DFT results

Calculations on a W atom (in Cl5W; bonded to 5 Cl, and to O of the surface) of reacted WCl6 (split into Cl5W (on O and Zr) and Cl (on Zr)) on clean m-ZrO₂(1̄11) (coverage 0.75 per nm²) with r2SCAN ΔSCF on r2SCAN+rVV10 geometries (remark: not checked against measurements; other products may be lower; less sure for a transition metal in a compound) yield an initial-state W 4f7/2 chemical shift referenced to W bonded to 6 Cl atoms in the free WCl₆ molecule of -0.36 eV.